K2Ce2PuS6 (C2/m) by r²SCAN+rVV10 -> closest Pu–S contact distance 2.77 Å, closest Ce–S contact distance 2.78 Å, closest K–S contact distance 3.22 Å
NbSeS (P-6m2) by r²SCAN+rVV10 -> ε″ (interband, 0.5 eV) 0.58, ε″ (interband, 0.75 eV) 1.6, ε″ (interband, 1 eV) 6.3, ε″ (interband, 1.25 eV) 6.0, ε″ (interband, 1.5 eV) 4.7, ε″ (interband, 2 eV) 5.1
AcPuO4(OH)2 (P-1) by r²SCAN+U -> energy above the convex hull 70 meV/atom, crystal density 7.47 g/cm^3
rubidium tetrathiophosphate (Rb3PS4) (Pnma) by r²SCAN+rVV10 -> E_form -1.21 eV per atom